Simulation summary

Ba4SO3 in Pm-3m by PBEsol → VRH shear modulus G 33.61 GPa, isotropic Young's modulus in the Voigt–Reuss–Hill (VRH) scheme 85.56 GPa, highest zone-center phonon frequency of the computed cell 264.0 1/cm, Voigt-Reuss-Hill Poisson ratio ν_VRH 0.273, isotropic aggregate VP 4.447 km/s, isotropic aggregate VS 2.486 km/s
AlB2P3 in I-4m2 by PBEsol → VRH shear modulus G 92.25 GPa, isotropic Young's modulus in the Voigt–Reuss–Hill (VRH) scheme 224.3 GPa, C11 271.2 GPa, C12 34.05 GPa, C13 77.11 GPa
rhombohedral NaP3 in R-3m, No. 166 by PBEsol → VRH shear modulus G 1.62 GPa, isotropic Young's modulus in the Voigt–Reuss–Hill (VRH) scheme 4.67 GPa, C11 16.01 GPa, C12 13.46 GPa, C13 10.28 GPa
antifluorite Rb2Se in Fm-3m by LDA → VRH shear modulus G 7.19 GPa, isotropic Young's modulus in the Voigt–Reuss–Hill (VRH) scheme 19.08 GPa, C11 29.40 GPa, C12 12.82 GPa, C44 6.54 GPa
trigonal Ca3Tl2Cd in P-3m1, No. 164 by PET-OMAD-S (machine-learned potential) → VRH shear modulus G 21.39 GPa, isotropic Young's modulus in the Voigt–Reuss–Hill (VRH) scheme 53.40 GPa, highest zone-center phonon frequency of the computed cell 165.6 1/cm, E_mix (ref. CaTl and CaCd, both Pm-3m) -4.727 meV atom⁻¹, Voigt-Reuss-Hill Poisson ratio ν_VRH 0.248, isotropic aggregate VP 3.141 km/s
cubic TiPtSi in F-43m, No. 216 by PBEsol → VRH shear modulus G 74.03 GPa, isotropic Young's modulus in the Voigt–Reuss–Hill (VRH) scheme 195.4 GPa, C11 247.2 GPa, C12 147.3 GPa, C44 96.34 GPa
Y3ScSb4 in Pm-3m by PBEsol → VRH shear modulus G 37.70 GPa, isotropic Young's modulus in the Voigt–Reuss–Hill (VRH) scheme 95.03 GPa, highest zone-center phonon frequency of the computed cell 186.7 1/cm, E_mix (ref. YSb and ScSb, both Fm-3m) 24.63 meV atom⁻¹, Voigt-Reuss-Hill Poisson ratio ν_VRH 0.260, isotropic aggregate VP 4.409 km/s
In2AlPAs2 in I-4m2 by PET-OMAD-S (machine-learned potential) → VRH shear modulus G 29.19 GPa, isotropic Young's modulus in the Voigt–Reuss–Hill (VRH) scheme 75.63 GPa, C11 108.4 GPa, C12 27.73 GPa, C13 48.82 GPa, C33 86.61 GPa